When Ca2Sn (Pnma) (at 300 K) is calculated with r2SCAN, the Λ_median of heat-carrying phonons is 13 nm, the median speed of heat-carrying phonons is 2.0 km s⁻¹ and the median τ of heat-carrying phonons is 6.0 ps.